[r2SCAN shifted to the HSE06 gap] MgZrN2 (I41/amd): refractive index at 589 nm (across c) = 2.96, refractive index at 589 nm (along c) = 2.87
[r2SCAN meta-GGA] CuBaGe3 (I4mm) (remark: metallic, and in good metals electrons carry most of the heat): electronic thermal conductivity by Wiedemann Franz at 300 K = 49 W/(m K), bulk over shear modulus = 1.59, longitudinal sound speed = 4.29 km/s, transverse sound speed = 2.51 km/s, mean sound speed = 2.78 km/s, Debye temperature = 299 K, minimum lattice thermal conductivity = 0.68 W/(m K)